Crystal & System & Functional & Remark & Change in energy once the other metal atoms can change sites [eV] \\
\hline
α-AlF3(11-20) & vacancy left by removing a top Al atom (originally bonded to 5 F) and 3 F, 1.39 nm² cell & r²SCAN+rVV10 & not checked against measurements & -0.94 \\